Within PBE, SnNa2MgSe4 (C2/m) is found to have a hole effective mass (harmonic mean over directions) of 0.716 m₀. Within PBEsol, Mo2W3N5 (Cm) is found to have an average volume per atom of 10.0 Å³/atom. Within LDA, TiMoS2Se2 (P3m1) (+1.5% uniaxial strain along [11-20], other dimensions held) is found to have an E(ε) − E(0) of 2.215 meV atom⁻¹ and a uniaxial normal stress (compression negative) of 2.564 GPa. Within PBEsol, PbZrSr2O6 (Fm-3m) (remark: doubtful) is found to have a hole effective mass (harmonic mean over directions) of 1.244 m₀. ZrW2Mo (P2/m) (at 10 GPa) was studied in PBE, where its cell parameter a equals 2.795 angstrom, its unit-cell parameter b equals 4.530 angstrom, its unit-cell edge length c equals 5.271 angstrom, its density equals 14.05 g/cm^3, its mean nearest-neighbour (NN) spacing equals 2.730 angstrom and its shortest center-to-vertex distance in the Zr coordination polyhedron equals 2.745 angstrom. V2WTiO8 (Pm) was studied in LDA, where its DOS near E_F (about ±0.4 eV) equals 0.426 states/eV per atom, its electron spin polarization in an energy window around E_F equals 58.57 % and its highest spin moment of any atom equals 1.475 μ_B. Within HSE06, GaY3N4 (R-3m) is found to have a theoretical direct band gap of 2.404 eV. Within PBE, GeSiO3 (Amm2) (remark: doubtful) is found to have a mean bond length between the Si site and its 6 nearest neighbours of 2.124 angstrom. Within PBEsol, GaMoTa2 (Fm-3m) (in the Ta2MoHg lattice) is found to have a mean nearest-neighbour (NN) spacing of 2.833 angstrom and a mean bond length between the Ga site and its 8 nearest neighbours of 2.833 angstrom. CdSnO2 (P4/nmm) (in the SnGeO2 lattice) was studied in SCAN, where its DOS near E_F (about ±0.2 eV) equals 0.551 states/eV per atom. Mn3ZnMgLiO8 (R3m) (under biaxial strain of -1.5% in the (0001) plane) was studied in PBEsol, where its magnetic moment per atom equals 0.57 μB per atom. Within optB88-vdW, tantalum monophosphide (Fm-3m) is found to have a DOS near E_F (about ±0.2 eV) of 0.691 states/eV per atom.